Computed values

formula, space group, case, theory, density of states within about 0.4 eV of the Fermi level [states/eV per atom]
Ca3YAu4, Im-3m, "neutral Ca vacancy, 32-atom cell", r²SCAN, 0.629
Sr2Pd3InGe4, "C222, #21", "Al_Ge (site 2 of 3), 1-in-12 replacement", r2SCAN+SOC, 0.402
Ag3Sn4, "P-1, #2", "Au_Ag (10-fold site), 1-in-15 replacement", GAM, 0.385
Y6Te3Se2, "C2/m, #12", "P_Se, 1-in-6 replacement", HSE06, 0.463